DFT results

We ran DFT (PBEsol) on substitutional Ag (AgNb) in bcc Nb (remark: this method makes the host too soft in shear; this method missed its lab check) and found that its hydrostatic strain-induced shift in formation energy at ΔV/V = -1.5% is -20 meV, its hydrostatic strain-induced shift in formation energy at ΔV/V = +1.5% is 17 meV, its change in defect formation energy at -2% biaxial strain in the (110) plane is -6 meV, its change in defect formation energy at +2% biaxial strain in the (110) plane is 40 meV, its strain-induced shift in formation energy, uniaxial stress along [100], ε = -1% is -6 meV and its strain-induced shift in formation energy, uniaxial stress along [100], ε = +1% is 2 meV. When Fe on Al's site in wurtzite AlN [P63mc] (in its lowest form at each charge) is calculated with hybrid DFT (HSE06) (remark: not checked against measurements), the change in charged-state formation energy at EF = VBM, q = -1, hydrostatic ΔV/V = -1.5% is 101 meV, the change in charged-state formation energy at EF = VBM, q = -1, hydrostatic ΔV/V = +1.5% is -101 meV, the ΔE_form (-2% biaxial strain, (001) plane, q = -1, EF at VBM) is 374 meV, the ΔE_form (+2% biaxial strain, (001) plane, q = -1, EF at VBM) is -415 meV, the ΔE^f (q = -1, EF = Ev, σ ∥ [100], ε = -1%) is 65 meV and the ΔE^f (q = -1, EF = Ev, σ ∥ [100], ε = +1%) is -68 meV. When Cu on Si's site in Si2N2O [Cmc21] (in its lowest form at each charge) is calculated with hybrid DFT (HSE06) (remark: not checked against measurements), the change in charged-state formation energy at EF = VBM, q = -3, hydrostatic ΔV/V = -1.5% is 219 meV, the change in charged-state formation energy at EF = VBM, q = -3, hydrostatic ΔV/V = +1.5% is -227 meV, the ΔE_form (-2% biaxial strain, (001) plane, q = -3, EF at VBM) is 484 meV, the ΔE_form (+2% biaxial strain, (001) plane, q = -3, EF at VBM) is -572 meV, the ΔE^f (q = -3, EF = Ev, σ ∥ [100], ε = -1%) is 119 meV and the ΔE^f (q = -3, EF = Ev, σ ∥ [100], ε = +1%) is -150 meV. We ran hybrid DFT (HSE06) on Co on Si's site in diamond cubic Si [Fd-3m] (in its lowest form at each charge) and found that its change in charged-state formation energy at EF = VBM, q = -2, hydrostatic ΔV/V = -1.5% is -4 meV, its change in charged-state formation energy at EF = VBM, q = -2, hydrostatic ΔV/V = +1.5% is -1 meV, its ΔE_form (-1% strain, uniaxial stress ∥ [110], q = -2, EF at VBM, most stable orientation) is -151 meV and its ΔE_form (+1% strain, uniaxial stress ∥ [110], q = -2, EF at VBM, most stable orientation) is -81 meV. When the Al-F pair (AlLa–FO) in A-La2O3 (in its lowest form at each charge) is calculated with hybrid DFT (HSE06) (remark: the supercell may bias an open shell's anisotropy; unreliable, as a carrier is only weakly bound; not checked against measurements), the ΔEf (q = 0) at a hydrostatic volume change ΔV/V0 = -1.5% is -20 meV, the ΔEf (q = 0) at a hydrostatic volume change ΔV/V0 = +1.5% is -6 meV, the change in defect formation energy at -2% biaxial strain in the (001) plane for charge state 0 is -367 meV, the change in defect formation energy at +2% biaxial strain in the (001) plane for charge state 0 is 221 meV, the formation enthalpy change of the defect in charge state 0 with uniaxial loading along [100] to -1% strain, preferred orientation is -52 meV and the formation enthalpy change of the defect in charge state 0 with uniaxial loading along [100] to +1% strain, preferred orientation is -6 meV. When As on the Zn site (AsZn) in wurtzite ZnO (in its lowest form at each charge) is calculated with hybrid DFT (HSE06) (remark: not checked against measurements), the change in charged-state formation energy at EF = VBM, q = +3, hydrostatic ΔV/V = -1.5% is 206 meV, the change in charged-state formation energy at EF = VBM, q = +3, hydrostatic ΔV/V = +1.5% is -212 meV, the ΔE_form (-2% biaxial strain, (001) plane, q = +3, EF at VBM) is 373 meV, the ΔE_form (+2% biaxial strain, (001) plane, q = +3, EF at VBM) is -426 meV, the ΔE^f (q = +3, EF = Ev, σ ∥ [100], ε = -1%) is 105 meV and the ΔE^f (q = +3, EF = Ev, σ ∥ [100], ε = +1%) is -9 meV. We ran hybrid DFT (HSE06) on the Hf vacancy (VHf) in HfO2 [Pca2_1, no. 29] (in its lowest form at each charge) (remark: a doubtful state; not checked against measurements) and found that its change in charged-state formation energy at EF = VBM, q = -4, hydrostatic ΔV/V = -1.5% is 227 meV, its change in charged-state formation energy at EF = VBM, q = -4, hydrostatic ΔV/V = +1.5% is -231 meV, its ΔE_form (-2% biaxial strain, (001) plane, q = -4, EF at VBM) is 142 meV, its ΔE_form (+2% biaxial strain, (001) plane, q = -4, EF at VBM) is -363 meV, its ΔE^f (q = -4, EF = Ev, σ ∥ [100], ε = -1%) is -25 meV and its ΔE^f (q = -4, EF = Ev, σ ∥ [100], ε = +1%) is 11 meV. We ran hybrid DFT (HSE06) on the Al-F pair (Al_Zn–F_i) in ZnGaInO4 [P2/m, no. 10] (with its cations ordered, in its lowest form at each charge) (remark: not checked against measurements) and found that its ΔEf (q = 0) at a hydrostatic volume change ΔV/V0 = -1.5% is 72 meV, its ΔEf (q = 0) at a hydrostatic volume change ΔV/V0 = +1.5% is -78 meV, its change in defect formation energy at -2% biaxial strain in the (001) plane for charge state 0 is 408 meV, its change in defect formation energy at +2% biaxial strain in the (001) plane for charge state 0 is -426 meV, its strain-induced shift in formation energy for charge state q = 0, uniaxial stress along [100], ε = -1% is 63 meV and its strain-induced shift in formation energy for charge state q = 0, uniaxial stress along [100], ε = +1% is -60 meV. We ran DFT (PBEsol) on Ti on Sc's site in L12 Al3Sc [Pm-3m] (remark: not checked against measurements) and found that its hydrostatic strain-induced shift in formation energy at ΔV/V = -1.5% is -57 meV, its hydrostatic strain-induced shift in formation energy at ΔV/V = +1.5% is 56 meV, its change in defect formation energy at -2% biaxial strain in the (001) plane is -128 meV, its change in defect formation energy at +2% biaxial strain in the (001) plane is 107 meV, its strain-induced shift in formation energy, uniaxial stress along [100], ε = -1% is -25 meV and its strain-induced shift in formation energy, uniaxial stress along [100], ε = +1% is 23 meV. When Ni on the Ga site (NiGa) in beta-Ga2O3 [C2/m, no. 12] (in its lowest form at each charge) is calculated with hybrid DFT (HSE06) (remark: the supercell may bias an open shell's anisotropy; not checked against measurements), the change in charged-state formation energy at EF = VBM, q = -1, hydrostatic ΔV/V = -1.5% is 43 meV, the change in charged-state formation energy at EF = VBM, q = -1, hydrostatic ΔV/V = +1.5% is -45 meV, the ΔE_form (-2% biaxial strain, (001) plane, q = -1, EF at VBM) is 72 meV, the ΔE_form (+2% biaxial strain, (001) plane, q = -1, EF at VBM) is -200 meV, the ΔE^f (q = -1, EF = Ev, σ ∥ [100], ε = -1%) is 11 meV and the ΔE^f (q = -1, EF = Ev, σ ∥ [100], ε = +1%) is -14 meV. We ran hybrid DFT (HSE06) on the S vacancy (VS) in zinc-blende ZnS (in its lowest form at each charge) (remark: not checked against measurements) and found that its ΔEf (q = 0) at a hydrostatic volume change ΔV/V0 = -1.5% is -138 meV, its ΔEf (q = 0) at a hydrostatic volume change ΔV/V0 = +1.5% is 119 meV, its formation energy relative to the unstrained crystal at -2% biaxial strain in the (001) plane, most stable orientation, defect charge 0 is -163 meV, its formation energy relative to the unstrained crystal at +2% biaxial strain in the (001) plane, most stable orientation, defect charge 0 is 120 meV, its formation enthalpy change of the defect in charge state 0 with uniaxial loading along [110] to -1% strain, preferred orientation is -58 meV and its formation enthalpy change of the defect in charge state 0 with uniaxial loading along [110] to +1% strain, preferred orientation is 12 meV. We ran hybrid DFT (HSE06) on Cd on the Si site (CdSi) in beta-Si3N4 (in its lowest form at each charge) (remark: the spin is unsure; the supercell may bias an open shell's anisotropy; not checked against measurements) and found that its ΔEf (q = 0) at a hydrostatic volume change ΔV/V0 = -1.5% is 377 meV, its ΔEf (q = 0) at a hydrostatic volume change ΔV/V0 = +1.5% is -375 meV, its change in defect formation energy at -2% biaxial strain in the (001) plane for charge state 0 is 725 meV, its change in defect formation energy at +2% biaxial strain in the (001) plane for charge state 0 is -803 meV, its formation enthalpy change of the defect in charge state 0 with uniaxial loading along [100] to -1% strain, preferred orientation is 20 meV and its formation enthalpy change of the defect in charge state 0 with uniaxial loading along [100] to +1% strain, preferred orientation is -203 meV. We ran hybrid DFT (HSE06) on an Ir interstitial defect (Ir_i) in alpha-quartz SiO2 [P3_221, no. 154] (in its lowest form at each charge) (remark: the supercell may bias an open shell's anisotropy; not checked against measurements) and found that its change in charged-state formation energy at EF = VBM, q = +1, hydrostatic ΔV/V = -1.5% is 64 meV, its change in charged-state formation energy at EF = VBM, q = +1, hydrostatic ΔV/V = +1.5% is -56 meV, its ΔE_form (-2% biaxial strain, (001) plane, q = +1, EF at VBM) is 178 meV, its ΔE_form (+2% biaxial strain, (001) plane, q = +1, EF at VBM) is -131 meV, its ΔE_form (-1% strain, uniaxial stress ∥ [100], q = +1, EF at VBM, most stable orientation) is 24 meV and its ΔE_form (+1% strain, uniaxial stress ∥ [100], q = +1, EF at VBM, most stable orientation) is -32 meV. When substitutional Ni (NiC) in diamond (C) (in its lowest form at each charge) is calculated with hybrid DFT (HSE06), the change in charged-state formation energy at EF = VBM, q = -1, hydrostatic ΔV/V = -1.5% is 394 meV, the change in charged-state formation energy at EF = VBM, q = -1, hydrostatic ΔV/V = +1.5% is -386 meV, the formation energy shift for q = -1 at EF = EV under -2% in-plane biaxial strain on (001), energetically preferred orientation is 772 meV, the formation energy shift for q = -1 at EF = EV under +2% in-plane biaxial strain on (001), energetically preferred orientation is -1164 meV, the ΔE_form (-1% strain, uniaxial stress ∥ [110], q = -1, EF at VBM, most stable orientation) is 173 meV and the ΔE_form (+1% strain, uniaxial stress ∥ [110], q = -1, EF at VBM, most stable orientation) is -290 meV. We ran hybrid DFT (HSE06) on a vacancy of Ga in wurtzite GaN [P63mc] (in its lowest form at each charge) (remark: not checked against measurements) and found that its change in charged-state formation energy at EF = VBM, q = -1, hydrostatic ΔV/V = -1.5% is 56 meV, its change in charged-state formation energy at EF = VBM, q = -1, hydrostatic ΔV/V = +1.5% is -73 meV, its ΔE_form (-2% biaxial strain, (001) plane, q = -1, EF at VBM) is -51 meV, its ΔE_form (+2% biaxial strain, (001) plane, q = -1, EF at VBM) is -256 meV, its ΔE_form (-1% strain, uniaxial stress ∥ [100], q = -1, EF at VBM, most stable orientation) is -38 meV and its ΔE_form (+1% strain, uniaxial stress ∥ [100], q = -1, EF at VBM, most stable orientation) is -51 meV. When Pt on the Hf site (PtHf) in ZrHfO4 [Pc, no. 7] (an ordered alloy, in its lowest form at each charge) is calculated with hybrid DFT (HSE06) (remark: not checked against measurements), the ΔEf (q = 0) at a hydrostatic volume change ΔV/V0 = -1.5% is 34 meV, the ΔEf (q = 0) at a hydrostatic volume change ΔV/V0 = +1.5% is -47 meV, the change in defect formation energy at -2% biaxial strain in the (001) plane for charge state 0 is 7 meV, the change in defect formation energy at +2% biaxial strain in the (001) plane for charge state 0 is -116 meV, the strain-induced shift in formation energy for charge state q = 0, uniaxial stress along [100], ε = -1% is 38 meV and the strain-induced shift in formation energy for charge state q = 0, uniaxial stress along [100], ε = +1% is -51 meV.